Calculated properties

CH4(ads) on bare β-phase Si3N4(0001), 0.67 intact molecules per nm² by r2SCAN+rVV10 (remark: not checked against measurements; the surface is metastable, as it has a lower form; at best metastable, as a reacted form is lower in r2SCAN+rVV10) -> adsorption energy E_ads (negative = exothermic) -0.40 eV
Cu(acac)2 adsorbed on Al-terminated θ-CuAl2(001), acac: acetylacetonate by RPBE//rev-vdW-DF2 (remark: the same calculation in rev-vdW-DF2 missed its lab check; a bond is so stretched that an adsorbate may be little more than its pieces) -> E_ads (negative if bound) -2.06 eV, formation energy relative to Cu(s), CH4(g), H2O(g) and H2(g) 11.35 eV
CH3F adsorbed on the Cu (111) facet by rev-vdW-DF2 (remark: this method missed its lab check) -> E_ads (negative if bound) -0.18 eV, ΔEf (vs. CH4(g), HF(g), H2(g)) 0.93 eV
MoO2Cl2 adsorbed on bare MgO(100), coverage 0.71 per nm², intact by r2SCAN+rVV10 (remark: not checked against measurements; a bond of the surface opens) -> adsorption energy E_ads (negative = exothermic) -1.83 eV
TaCl5 adsorbed on Ru(0001)-(2×2)-O with 0.25 ML O in hcp hollows, 0.99 intact molecules per nm² by r2SCAN+rVV10 (remark: not checked against measurements) -> adsorption energy E_ads (negative = exothermic) -3.10 eV
HfCp2Me2 adsorbed on amorphous SiO2 with 2.1 OSiMe3 and 2.1 OH per nm², 0.69 intact molecules per nm² by r2SCAN+rVV10 (remark: not checked against measurements; one small patch, and a learned potential made the glass; the surface is metastable, as it has a lower form) -> adsorption energy E_ads (negative = exothermic) -0.83 eV
SiHMe3 adsorbed on fluorinated monoclinic HfO2(-111), with 18.3 F per nm², 0.76 intact molecules per nm² by rev-vdW-DF2//r2SCAN+rVV10 (remark: not checked against measurements; the surface is metastable, as it has a lower form; a bond of the surface opens) -> adsorption energy E_ads (negative = exothermic) -0.69 eV
H2O adsorbed at a fluorinated α-Al2O3(0001) surface carrying 5.1 singly coordinated and 5.1 bridging F atoms per nm², 0.73 intact molecules per nm² by r2SCAN+rVV10 (remark: not checked against measurements; a bond of the surface opens) -> adsorption energy E_ads (negative = exothermic) -1.46 eV